compound & symmetry & case & experiment & theory & remark & result \\
\hline
Ta2WMoAs4 & Amm2 & on the lattice of Ta2WMoP4 & - & PBEsol & - & electron-phonon coupling constant λ 0.188; electronic mean free path ℓ at 300 K 12.55 nm \\
PdGe2 & Pnnm & - & - & PBEsol & - & electron-phonon coupling constant λ 0.446; electronic mean free path ℓ at 300 K 7.652 nm \\
cubic Ba$_{3}$Ca & Fm$\bar{3}$m & - & - & PBEsol & - & electron-phonon coupling constant λ 0.521; electronic mean free path ℓ at 300 K 3.632 nm \\
α-titanium & P6$_{3}$/mmc & +1.5% biaxial (10$\bar{1}$0) strain at constant perpendicular cell length & unstrained Ti (hcp, P63/mmc): electron–phonon coupling constant = 0.38 & PBEsol & - & electron-phonon coupling constant λ 0.608; electronic mean free path ℓ at 300 K 2.530 nm \\
La2ZnSi & Pmc21 & - & - & r²SCAN & doubtful & electron-phonon coupling constant λ 0.902; electronic mean free path ℓ at 300 K 1.380 nm \\
ZrWAlC & P-3m1 & - & - & r²SCAN & doubtful & electron-phonon coupling constant λ 0.400 \\
monoclinic TaVGe$_{2}$Si$_{2}$ & C2/m & - & - & r²SCAN & - & electron-phonon coupling constant λ 0.282; electronic mean free path ℓ at 300 K 10.84 nm \\
cubic ZnCd$_{2}$ & Fm$\bar{3}$m & lattice fixed to that of ZnSn$_{2}$ & - & PBEsol & doubtful: two programs disagree under PBEsol & electron-phonon coupling constant λ 0.787 \\
monoclinic Hf$_{2}$Ti$_{2}$CN & Pm & - & - & r²SCAN & - & electron-phonon coupling constant λ 0.379; electronic mean free path ℓ at 300 K 5.147 nm \\
Hf2TiZrN4 & P2/m & on the lattice of Hf2TiNbN4 & - & r²SCAN & - & electron-phonon coupling constant λ 0.806; electronic mean free path ℓ at 300 K 4.046 nm \\
cubic Laves phase SrPd2 & Fd-3m & - & - & r²SCAN & - & electron-phonon coupling constant λ 0.138; electronic mean free path ℓ at 300 K 23.25 nm \\
Ga2TeSe & R-3m & +4.5% shear strain between [11-20] and [1-100] & - & PBEsol & - & electron-phonon coupling constant λ 0.868; electronic mean free path ℓ at 300 K 5.082 nm \\
TiP-type zirconium monoarsenide & - & shear strain of +1.8% between the [11$\bar{2}$0] and [0001] directions & - & r²SCAN & - & electron-phonon coupling constant λ 0.251; electronic mean free path ℓ at 300 K 7.580 nm \\
TaW2CN2 & Amm2 & - & - & r²SCAN & - & electron-phonon coupling constant λ 0.710; electronic mean free path ℓ at 300 K 4.299 nm \\
cubic PdIn & Pm$\bar{3}$m & - & - & r²SCAN & - & electron-phonon coupling constant λ 0.485; electronic mean free path ℓ at 300 K 9.792 nm \\
orthorhombic Mo$_{4}$AlPt$_{3}$ & Amm2 & - & - & r²SCAN & - & electron-phonon coupling constant λ 0.487; electronic mean free path ℓ at 300 K 3.891 nm \\
orthorhombic NbW$_{2}$C$_{2}$N & Amm2 & - & - & r²SCAN & doubtful & electron-phonon coupling constant λ 0.109; electronic mean free path ℓ at 300 K 25.17 nm \\
orthorhombic Pt$_{3}$Pd & Cmmm & - & - & PBEsol & - & electron-phonon coupling constant λ 0.431; electronic mean free path ℓ at 300 K 6.041 nm \\
orthorhombic VRh & Cmcm & - & - & PBEsol & - & electron-phonon coupling constant λ 0.455; electronic mean free path ℓ at 300 K 8.911 nm \\
orthorhombic TaTiSi & Fmmm & - & - & r²SCAN & - & electron-phonon coupling constant λ 0.342; electronic mean free path ℓ at 300 K 5.134 nm \\
monoclinic MoRh & P2$_{1}$/m & - & - & PBEsol & doubtful: it relaxed to a cell whose proportions differ from the given one's by over 8% & electron-phonon coupling constant λ 0.494; electronic mean free path ℓ at 300 K 6.762 nm \\
Nb3Ni & Pm-3n & - & - & r²SCAN & - & electron-phonon coupling constant λ 0.959; electronic mean free path ℓ at 300 K 1.806 nm \\
Ti3VC2Si2 & P3m1 & on the lattice of Ti3VC2Ge2 & - & PBEsol & doubtful & electron-phonon coupling constant λ 0.611 \\
NiAl2 & P21/m & - & - & PBEsol & - & electron-phonon coupling constant λ 0.422; electronic mean free path ℓ at 300 K 7.029 nm \\